Calculated properties

- the aqueous oxidation of the Si-H bond of Si(NH2)3-H (a cluster model of hydrogen-rich nitride or polysilazane) by peracetic acid, 3 further explicit waters, etchant at 1 mol/L, multistep oxidation: r2SCAN-D4/SMD//B3LYP-D4 (remark: this method missed its lab check; the vibrations don't confirm a saddle) Gibbs free energy of the first transition state (Si-O bond formation) relative to the separated reactants at 25 °C 17.2 kJ mol⁻¹
- the aqueous oxidation of the Si-Si bond of SiH(SiH3)F-SiH3 (a cluster model of silicon) by HO2⁻, 3 further explicit waters, etchant at 1 mol/L, multistep oxidation: LC-ωPBE-D3(BJ)/SMD//B3LYP-D4 (remark: this method missed its lab check; no saddle was found, so a constrained structure stands in for it) Gibbs free energy of the first transition state (Si-O bond formation) relative to the separated reactants at 25 °C 23.5 kJ mol⁻¹
- F⁻-induced Ge-Ge bond breaking in GeH2(GeH3)-GeH3 (a germanium cluster model) in water, 3 further explicit waters, etchant at 1 mol/L, direct path with no adduct: ωB97M-V/C-PCM//B3LYP-D4 (remark: this method missed its lab check; no saddle was found, so a constrained structure stands in for it) relative Gibbs free energy of TS1 (Ge-F bond making, Ge-Ge bond breaking, 25 °C, separated reactants = 0) 145.0 kJ mol⁻¹
- reaction of SiF3-NH2 (SiN cluster model) with liquid water to break the Si-N bond, 3 further explicit waters, in pure water, associative path: LC-ωPBE-D3(BJ)/SMD//B3LYP-D4 (remark: this method missed its lab check; no saddle was found, so a constrained structure stands in for it) Gibbs free energy of the first transition state (Si-O bond formation) relative to the separated reactants at 25 °C 22.5 kJ mol⁻¹
- breaking of the Si-Ge bond in a cluster model of SiGe, SiH(GeH3)F-GeH3, on reaction with HF2⁻ in the aqueous phase, 3 further explicit waters, etchant at 1 mol/L, associative path: r2SCAN-D4/SMD//B3LYP-D4 (remark: this method missed its lab check; no saddle was found, so a constrained structure stands in for it) Gibbs free energy of the first transition state (Si-F bond formation) relative to the separated reactants at 25 °C 33.9 kJ mol⁻¹, relative free energy of TS2 at 25 °C (Si-Ge cleavage, separated reactants taken as zero) 48.3 kJ mol⁻¹
- In–As bond oxidation in In(OH)2(H2O)-AsH2 (InAs cluster model) by aqueous H2O2, 3 further explicit waters, etchant at 1 mol/L, multistep oxidation: ωB97M-V/C-PCM//B3LYP-D4 (remark: this method missed its lab check; probably too high, as this functional overestimates saddles with a long O-O bond; includes the metal's uptake of water; the metal may hold too few waters) Gibbs energy of the first transition state relative to the separated reactants (As-O forms, O-O breaks and 2 H transfers, 25 °C) 117.1 kJ/mol
- aqueous-phase oxidation of Ge(OH)2F-SiH3 (a cluster representing SiGe) at the Ge-Si bond by the HO2⁻ ion, 3 further explicit waters, etchant at 1 mol/L, multistep oxidation: ωB97M-V/SMD//B3LYP-D4 (remark: this method missed its lab check; no saddle was found, so a constrained structure stands in for it) Gibbs free energy of the first transition state (Ge-O bond formation) relative to the separated reactants at 25 °C 18.8 kJ mol⁻¹
- aqueous-phase oxidation of SiF3-SiH3 (a model cluster for silicon) by HO2⁻ at the Si-Si bond, 3 further explicit waters, etchant at 1 mol/L, multistep oxidation: DLPNO-CCSD(T)/CBS//B3LYP-D4 plus ωB97M-V/SMD solvation (remark: this method missed its lab check; no saddle was found, so a constrained structure stands in for it) Gibbs free energy of the first transition state (Si-O bond formation) relative to the separated reactants at 25 °C 31.3 kJ mol⁻¹